crystal; symmetry; case; functional; C_Q(⁶⁷Zn) [MHz]; Voronoi spin population of the atom [electrons]
wurtzite ZnO; P63mc; Cu on Zn's site next to interstitial H, charge +1, spin 1/2, about Cs symmetry, nucleus: Zn with 4 O at 1.97 to 2.02 Å, 3.56 Å from the atom with the most spin; r2SCAN on HSE06 geometries; 6.92; 0.007
InGaZnO4; P2/m; Sn on In's site next to Zn on Ga's site, Ga and Zn ordered in rows, charge +1, spin 1/2, on the In site with 6 O at a mean 2.19 Å, about Cs symmetry, nucleus: Zn with 5 O at 1.96 to 2.19 Å, 2.07 Å from the atom with the most spin, mean of 2 alike; r2SCAN on HSE06 geometries; 15.5; 0.009